Crystal & Space group & System & Method & Result \\
\hline
Ca1 Lu2 O4 & #227 & electrons in the conduction band & r2SCAN + spin-orbit coupling & Seebeck coefficient (1e+18 cm⁻³ doping, 600 K) -471 μV K⁻¹; Seebeck coefficient (1e+19 cm⁻³ doping, 600 K) -276 μV K⁻¹; Seebeck coefficient (1e+20 cm⁻³ doping, 600 K) -110 μV K⁻¹ \\
La3 N1 S3 & #62 & - & DFT-r2SCAN & highest polar longitudinal optical phonon frequency 513 cm^-1 \\